Calculated properties

compound & space group & case & functional & result \\
\hline
Ba$_4$Pt$_2$HfTiO$_{12}$ & P$\bar{3}$m1, no. 164 & potassium dopant on a barium site (K$_\text{Ba}$) & the study of a defect (r2SCAN+rVV10, against HSE06's band edges, with one trapped carrier's self-interaction removed) & defect formation energy at mid-gap under the most favorable growth conditions -0.45 eV \\
AgCuBeSiTe$_4$ & I$\bar{4}$, no. 82 & hydrogen interstitial (H$_\text{i}$) & the study of a defect (r2SCAN, against HSE06's band edges) & defect formation energy at mid-gap under the most favorable growth conditions 1.69 eV \\
ZrSnO3 & P21/c & N on O's site & the study of a defect (r2SCAN+rVV10, against HSE06's band edges) & defect formation energy at mid-gap under the most favorable growth conditions 1.28 eV \\
LiAl$_2$AsS$_2$ & I$\bar{4}$m2, no. 119 & phosphorus dopant on a sulfur site (P$_\text{S}$) & the study of a defect (r2SCAN+rVV10, against HSE06's band edges) & defect formation energy at mid-gap under the most favorable growth conditions 1.27 eV \\
NaLiSnTe$_2$ & Pnma, no. 62 & hydrogen interstitial (H$_\text{i}$) & the study of a defect (r2SCAN+rVV10, against HSE06's band edges) & defect formation energy at mid-gap under the most favorable growth conditions 1.70 eV \\
Cu$_2$ZnSiSe$_4$ & I$\bar{4}$, no. 82 & hydrogen interstitial (H$_\text{i}$) & the study of a defect (r2SCAN, against HSE06's band edges) & defect formation energy at mid-gap under the most favorable growth conditions 1.91 eV \\
HfZrO2S2 & P21 & Te on S's site & the study of a defect (r2SCAN, against HSE06's band edges) & defect formation energy at mid-gap under the most favorable growth conditions 1.31 eV \\
Al4GeO8 & P21/c & interstitial Cl & the study of a defect (r2SCAN, against HSE06's band edges) & defect formation energy at mid-gap under the most favorable growth conditions 9.80 eV; Cl_i formation energy (E$_F$ at midgap, elemental Cl reference) 8.60 eV \\
ZnAl$_2$TiN$_4$ & Pc, no. 7 & nickel dopant on a titanium site (Ni$_\text{Ti}$) & the study of a defect (r2SCAN, against HSE06's band edges) & defect formation energy at mid-gap under the most favorable growth conditions 3.36 eV \\
Cu$_4$TiTe$_4$ & I$\bar{4}$2m, no. 121 & hydrogen interstitial (H$_\text{i}$) & the study of a defect (r2SCAN, against HSE06's band edges) & defect formation energy at mid-gap under the most favorable growth conditions 1.83 eV \\
Ag$_3$S$_2$O$_7$ & P$\bar{1}$, no. 2 & nitrogen dopant on an oxygen site (N$_\text{O}$) & the study of a defect (r2SCAN, against HSE06's band edges, with one trapped carrier's self-interaction removed) & defect formation energy at mid-gap under the most favorable growth conditions 2.20 eV \\
AlTeAt & Pnma, no. 62 & beryllium dopant on an aluminum site (Be$_\text{Al}$) & the study of a defect (r2SCAN+rVV10, against HSE06's band edges, with one trapped carrier's self-interaction removed) & defect formation energy at mid-gap under the most favorable growth conditions -0.11 eV \\
ZnBe$_2$SeS$_2$ & Cmc2$_1$, no. 36 & phosphorus dopant on a sulfur site (P$_\text{S}$) & the study of a defect (r2SCAN+rVV10, against HSE06's band edges, with one trapped carrier's self-interaction removed) & defect formation energy at mid-gap under the most favorable growth conditions 0.24 eV \\
BaPbTe$_2$ & Fd$\bar{3}$m, no. 227 & potassium dopant on a barium site (K$_\text{Ba}$) & the study of a defect (r2SCAN, against HSE06's band edges) & defect formation energy at mid-gap under the most favorable growth conditions -0.48 eV \\
BaSrCu$_4$Te$_4$ & P2$_1$/m, no. 11 & hydrogen interstitial (H$_\text{i}$) & the study of a defect (r2SCAN, against HSE06's band edges) & defect formation energy at mid-gap under the most favorable growth conditions 1.32 eV \\
NiBe$_{16}$Si$_{16}$As$_{32}$ & P2, no. 3 & hydrogen interstitial (H$_\text{i}$) & the study of a defect (r2SCAN, against HSE06's band edges) & defect formation energy at mid-gap under the most favorable growth conditions 1.72 eV \\
Ag3TaTe4 & P-43m & interstitial H & the study of a defect (r2SCAN+rVV10, against HSE06's band edges) & defect formation energy at mid-gap under the most favorable growth conditions 1.67 eV \\
MgZnS$_2$ & F$\bar{4}$3m, no. 216 & phosphorus dopant on a sulfur site (P$_\text{S}$) & the study of a defect (r2SCAN, against HSE06's band edges, with one trapped carrier's self-interaction removed) & defect formation energy at mid-gap under the most favorable growth conditions 0.68 eV \\
(S$_{12}$)(CO$_2$) & R$\bar{3}$m, no. 166 & phosphorus dopant on a sulfur site (P$_\text{S}$) & the study of a defect (r2SCAN+rVV10, against HSE06's band edges) & defect formation energy at mid-gap under the most favorable growth conditions 3.21 eV \\
Sn$_3$O$_2$F$_2$ & Cmc2$_1$, no. 36 & hydrogen interstitial (H$_\text{i}$) & the study of a defect (r2SCAN+rVV10, against HSE06's band edges) & defect formation energy at mid-gap under the most favorable growth conditions 1.48 eV \\
Y$_3$ScO$_6$ & Ia$\bar{3}$, no. 206 & hydrogen interstitial (H$_\text{i}$) & the study of a defect (r2SCAN, against HSE06's band edges) & defect formation energy at mid-gap under the most favorable growth conditions 0.66 eV \\
Mg$_2$ZnO$_3$ & P4/mmm, no. 123 & hydrogen interstitial (H$_\text{i}$) & the study of a defect (r2SCAN, against HSE06's band edges) & defect formation energy at mid-gap under the most favorable growth conditions 1.94 eV \\
K2NiF4-type Ca2GeO4 & I4/mmm & interstitial Ru & the study of a defect (r2SCAN, against HSE06's band edges) & defect formation energy at mid-gap under the most favorable growth conditions 5.62 eV; Ru_i formation energy (E$_F$ at midgap, elemental Ru reference) 5.62 eV \\
Ba$_2$GaNbO$_6$ & P6$_3$/mmc, no. 194 & potassium dopant on a barium site (K$_\text{Ba}$) & the study of a defect (r2SCAN, against HSE06's band edges, with one trapped carrier's self-interaction removed) & defect formation energy at mid-gap under the most favorable growth conditions 0.02 eV \\